Formula & Space group & Method & Average volume per atom [A^3/atom] \\
\hline
Mo2RuNiSi2 & Ima2 & GGA-PBEsol & 15.0 \\
CaCdPH & P6$_3$mc, hexagonal & MACE-MPA-0 (machine-learned potential) & 19.2 \\